According to HSE06 ΔSCF on r2SCAN+rVV10 geometries, a surface Ti atom (bonded to 5 O, and to I of the adsorbate; 0.8 Å below the adsorbate-free surface's top heavy atom; one of 3 alike) beside intact adsorbed HfI4 on bare anatase-phase TiO2 (101) substrate (areal coverage of 0.86 per square nanometer) (remark: its lab check passed, but had no case like this; its calibration, in a metal, may not carry over; less sure, as electrons probably drifted into a level that the hole pulls down; less sure for a transition metal in a compound) has a core-level Ti 2p3/2 binding energy (from the vacuum level of the adsorbate-free surface, calibrated to one measured line) of 463.19 eV.
According to RPBE ΔSCF on r2SCAN+rVV10 geometries, a surface Ti atom (bonded to 2 H and 9 Ti, and to C of the adsorbate; level with the adsorbate-free surface's top heavy atom) beside reacted SiMe2(NMe2)2 (split into C4H10NSi (on Ti), 2 × H (on Ti) and C2H6N (on Ti)) on bare (0001)-oriented titanium surface (areal coverage of 0.84 per square nanometer) (remark: its lab check passed, but had no case like this; other products may be lower) has a core-level Ti 2p3/2 binding energy (from the Fermi level, calibrated to one measured line) of 453.86 eV and a core-level Ti 2p3/2 binding-energy shift (relative to the substrate's own line) of 0.13 eV.
According to PBEsol ΔSCF on r2SCAN+rVV10 geometries, a Ti atom (bonded to 4 Br, and to O and Ir of the surface) of intact adsorbed TiBr4 on p(2×2)-O/Ir(111) (0.25 ML, fcc hollow) (areal coverage of 0.98 per square nanometer) (remark: its lab check passed, but had no case like this; its calibration, in a metal, may not carry over; at best metastable, as a reacted form is lower; a bond of the surface opens; less sure for a transition metal in a compound) has a core-level Ti 2p3/2 binding energy (from the Fermi level, calibrated to one measured line) of 455.23 eV.
At the r2SCAN ΔSCF on r2SCAN+rVV10 geometries level, a surface Ti atom (bonded to 8 Si, and to N of the adsorbate; 0.2 Å above the adsorbate-free surface's top heavy atom) beside intact adsorbed Zr(NMe2)4 on TiSi2(001) (Strukturbericht C54, clean surface) (areal coverage of 0.64 per square nanometer) (remark: its lab check passed, but had no case like this; the thin slab distorts; the surface is metastable, as it has a lower form; its calibration, in a metal, may not carry over; a bond of the surface opens) shows a core-level Ti 2p3/2 binding energy (from the Fermi level, calibrated to one measured line) of 454.05 eV.
According to LAK ΔSCF on r2SCAN geometries, a Ti atom (bonded to 3 O at 1.91 to 2.14 Å and 4 N at 2.07 to 2.58 Å; bonded to the added O; 0.4 Å outside the electrode's outer plane) at O on N's site (in the electrode's outer plane) in a stack of monoclinic ZrO2(010) slab contacted on both sides by TiN(001), with a surplus of 5.5 O atoms nm⁻² (remark: atoms' shifts narrowly missed their lab check; one small model of the interface) has a core-level Ti 2p3/2 binding energy (from the Fermi level, calibrated to one measured line) of 456.41 eV and a core-level Ti 2p binding-energy shift (relative to the mean line inside the electrode without the defect) of 1.50 eV.
According to PBEsol ΔSCF on r2SCAN geometries, a Ti atom (bonded to 1 H at 1.81 Å, 1 C at 2.16 Å and 3 Al at 2.67 to 2.83 Å; bonded to the added H; in the electrode's outer plane) at H on O's site (1.6 Å into the monoclinic HfO2(001) from the electrode's outer plane) in a stack of monoclinic HfO2(001) between Ti3AlC(001) electrodes (remark: atoms' shifts narrowly missed their lab check; one small model of the interface; the stack's own moments are left out) has a core-level Ti 2p3/2 binding energy (from the Fermi level, calibrated to one measured line) of 454.78 eV, a core-level Ti 2p binding-energy shift (relative to the mean line inside the electrode without the defect) of 0.19 eV, an initial-state part of the Ti 2p shift (relative to the mean line inside the electrode without the defect) of 0.26 eV and a final-state (screening) part of the Ti 2p shift (relative to the mean line inside the electrode without the defect) of -0.07 eV.
At the LAK ΔSCF on r2SCAN geometries level, a Ti atom (bonded to 3 N at 2.04 to 2.10 Å and 2 O at 2.12 to 2.19 Å; 3.8 Å from the defect's centre; in the electrode's outer plane that the polarization points towards) at Cl on O's site (1.6 Å into the orthorhombic Hf0.5Zr0.5O2 from the electrode's outer plane that the polarization points towards) in a stack of orthorhombic Hf0.5Zr0.5O2 slab between the (111) surfaces of two TiN electrodes (remark: atoms' shifts narrowly missed their lab check; one small model of the interface; includes a wider rearrangement of the stack; atoms move off their sites; the stack's own moments are left out) shows a core-level Ti 2p3/2 binding energy (from the Fermi level, calibrated to one measured line) of 454.71 eV and a core-level Ti 2p binding-energy shift (relative to the mean line inside the electrode without the defect) of -0.27 eV.
At the PBEsol ΔSCF on r2SCAN+rVV10 geometries level, a surface Ti atom (bonded to H and 5 N, and to Si of the adsorbate; 0.1 Å below the adsorbate-free surface's top heavy atom) beside intact adsorbed SiH3 on bare TiN(100) (coverage 0.86 per nm²) (remark: its lab check passed, but had no case like this; its calibration, in a metal, may not carry over) shows a core-level Ti 2p3/2 binding energy (from the Fermi level, calibrated to one measured line) of 454.86 eV.